Task: estimate the MACE-MPA-0 (machine-learned potential) result for Sn$_2$RbKO$_3$ in R-3m, No. 166 (remark: doubtful: the cell and its end members may not have kept one structure).
Answer: E$_{mix}$ (ref. Rb$_2$Sn$_2$O$_3$ and K$_2$Sn$_2$O$_3$, both R-3m) -0.165 meV/atom